DFT results

We ran r2SCAN on P at the Cd position in cinnabar CdTe (space group P3$_{1}$21, No. 152) (1 out of 12) and found that its largest spin moment on one atom is 0.317 μB.